{"compound": "α-cristobalite SiO2(101) slab with single (Q3) silanols at a coverage of 4.9 nm⁻²", "system": "N atom (in C6H18HfN3; bonded to 2 H and Hf; accepting an H bond from O) of the adsorbed product of the step O-Hf(NEtMe)3* + NH3 → O-Hf(NH2)(NEtMe)2* + HNEtMe (earlier: Hf(NEtMe)4 binds at O-H and loses NEtMe as HNEtMe), coverage = 0.61/nm2", "method": "PBEsol ΔSCF on r2SCAN+rVV10 geometries", "remark": "not checked against measurements; the product may have lower forms", "shift in N 1s core ionisation energy relative to nitrogen attached to 3 H in NH3 gas [eV]": -2.04}